Simulation summary

Compound  Space group  Theory  Total magnetic moment per atom [μB/atom]  lab value
Cu2NiSnS4  C2, #5  r²SCAN  0.00  -
RbPdPuTe3  P21/m  r²SCAN+rVV10  0.00  -
Li3Mn2NpS6  C2/m, #12  r²SCAN  1.00  -
MgMnBr4  P2/m, #10  r²SCAN+U+rVV10  0.00  -
Ag2NiFeF7  Imma  r²SCAN+U  0.27  saturation moment per atom = 0.191 μB (weberite type)
BiFe2Si2O9  P1, #1  r²SCAN+U+rVV10  0.07  -
EuWF6  C2/m, #12  r²SCAN+U  0.00  -
Fe2Pt3Ag  P4/mmm, #123  r²SCAN  1.25  -